DFT results

Crystal	Case	Theory	Remark	¹¹⁵In NQCC (C_Q) [MHz]	Quadrupolar asymmetry parameter ηQ
amorphous mixed oxide of indium, gallium and zinc in the atomic proportions 4:2:3	In atom (bonded to 6 O; 3.24 Å from the defect) at interstitial H (charge -1; as H on metal; nearest metals Zn at 1.6 Å, Zn at 2.0 Å, Ga at 2.5 Å, In at 3.2 Å and In at 3.2 Å)	DFT-r2SCAN	such values missed their lab check, which had only other elements; a learned potential made the glass; usually not the lowest form at this charge	108	0.76
amorphous InGaZnO4 of low density (5.53 g/cm³)	In atom (with a share of the trapped electrons; neighbours O at 2.07, 2.10, 2.13 and 2.15 Å; nearest metal In at 3.05 Å; 4.56 Å from the defect) at interstitial H (charge -1; as a hydroxyl; nearest metals Ga at 2.4 Å, Ga at 2.5 Å, Zn at 2.5 Å, Zn at 2.7 Å and In at 2.9 Å)	HSE06 on r2SCAN geometries	such values missed their lab check, which had only other elements; a learned potential made the glass; metals trap two of the electrons, and in HSE06 such forms are almost never as stable as charge +1; includes a lasting rearrangement of the glass; the sign means little, as η is near 1	-117	0.90